Simulation summary

## elementary step BHOC(CF3)(CHC(CF3)(O))* → BOC(CF3)(CHC(CF3)(O))* + H* over the Cu(111) slab
r²SCAN+rVV10//rev-vdW-DF2 results
remark: not checked against measurements
reaction energy (each species adsorbed separately): 0.33 eV

## V_O + 2 H near the a-HfO2/a-InGa3Zn2O8 interface, in the amorphous HfO2, 0.1 Å away from interface 2
HSE results
remark: one site in one model; shallow levels aren't counted; the passivant doesn't stay bonded at the defect; includes a wider rearrangement of the stack
stable charge across the gap of amorphous InGa3Zn2O8: 4 e

## α-Al2O3 in R-3c, P on O's site, net spin 0 μB at charge +7 and 1 μB at charge +6
r²SCAN results
remark: it has rearranged away from the named sites; one charge is never the lowest (negative U); the same atoms are lower as another defect; an unsure charge correction; such barriers missed their lab check, and real ones can be far lower
Marcus capture barrier (electron capture at charge +7): 1.25 eV
classical capture barrier from the configuration-coordinate curves (hole capture at charge +6): 0.06 eV
Marcus capture barrier (hole capture at charge +6): 0.09 eV

## model native oxide of Cu: Cu2O(100), bridging OH coverage 5.6 per nm², reaction O-H* + Ru(tmm)(CO)3 → O-Ru(CO)3(tmm·H)* (Ru(tmm)(CO)3 = tricarbonyl(trimethylenemethane)ruthenium) at a full inhibitor layer of acetylacetone (enol) (bound by Hacac + OH* → C5H7O2* + H2O; 2.8 per nm²), 1.43 nm² supercell
HSE06-D3(BJ)//r²SCAN+rVV10 results
remark: not checked against measurements; a higher saddle may lie on the way; from a constrained structure, not a true saddle; the true top may be higher
transition-state energy (relative to the separated reactants): 2.66 eV
activation barrier (from the adsorbed state): 3.10 eV
shift of the transition-state energy by the inhibitor (inhibited less uninhibited surface, each at its best site): 2.35 eV